Simulation summary

At the HSE06 on r²SCAN geometries level, a Ga atom (bonded to 4 O; 3.01 Å from the defect) at an O vacancy holding two H (charge 0; as two H on metals; the missing O was bonded to 2 In, 1 Ga and 1 Zn; nearest metals In at 2.0 Å, Ga at 2.3 Å, In at 2.5 Å, Zn at 2.5 Å and Zn at 3.4 Å) in underdense amorphous InGaZnO<sub>4</sub> of density 4.75 g/cm³ (remark: such values missed their lab check; a learned potential made the glass) shows a ⁷¹Ga quadrupole coupling constant (C_Q) of -20.8 MHz. According to DFT-r2SCAN, a Ga atom (with a share of the trapped electrons; neighbours O at 1.93, 1.93 and 1.94 Å; nearest metal Ga at 2.46 Å; 1.14 Å from the defect) at an O vacancy (charge 0; the missing O was bonded to 3 Ga; nearest metals Ga at 1.1 Å, Ga at 1.7 Å, Ga at 2.6 Å, Ga at 3.1 Å and Ga at 3.5 Å) in Ga<sub>2</sub>O<sub>3</sub> with an amorphous structure (remark: such values missed their lab check; a learned potential made the glass) has a ⁷¹Ga quadrupole coupling constant (C_Q) of -16.2 MHz and an asymmetry η<sub>Q</sub> of the quadrupole coupling tensor of 0.54. According to LAK on r²SCAN geometries, a Ga atom (bonded to 4 O at 1.82 to 1.85 Å) in amorphous In-Ga oxide (In:Ga = 1:2) (defect-free, quenched sample 1) (remark: such values missed their lab check; a learned potential made the glass) has a ⁷¹Ga quadrupole coupling constant (C_Q) of 19.8 MHz. According to HSE06 on r²SCAN geometries, a Ga atom (bonded to 5 O at 1.87 to 2.01 Å) in amorphous InGaO_x (In/Ga = 1/1) (quenched sample no. 1, free of defects) (remark: such values missed their lab check; a learned potential made the glass) has a ⁷¹Ga quadrupole coupling constant (C_Q) of 16.2 MHz.